Simulation summary

crystal & symmetry & theory & magnitude of the largest Nb magnetic moment within atomic spheres [Bohr magnetons] \\
\hline
Rb2Nb(IO3)6 & R-3 & HSE & 0.45 \\